Calculated properties

Task: estimate the rev-vdW-DF2 result for a sheet of W4SSe7 [Cm] (2 layers).
Answer: hole mass (harmonic mean over directions) 1.348 m_e